With r²SCAN, we obtain for the anti-ThCr2Si2-type BiEr2O2 (103) surface a γ_surf of 0.90 J/m2.

Calculations on the (101) surface of Rb3CuO2 in P41212 with r²SCAN (remark: perhaps lowered by a distortion) yield a γ_surf of 0.39 J/m2.

Calculations on the AlVCo2 (331) surface in Fm-3m, cubic with r²SCAN yield a γ_surf of 2.98 J/m2.

Calculations on the Hf6C (11-23) surface in R-3, rhombohedral with r²SCAN yield a γ_surf of 2.13 J/m2.